First-principles data

Crystal  Space group  Theory  Number of 4d electrons per rhodium atom in filled states  VBM-referenced center of mass of the occupied Rh 4d partial DOS [eV]  Number of 5s electrons per tellurium atom in filled states  VBM-referenced center of mass of the occupied Te 5s partial DOS [eV]  Number of 5p electrons per tellurium atom in filled states  VBM-referenced center of mass of the occupied Te 5p partial DOS [eV]
Br₇Rh₃Te  P3m1  r²SCAN+rVV10  8.0  -2.19  1.8  -11.18  3.7  -2.82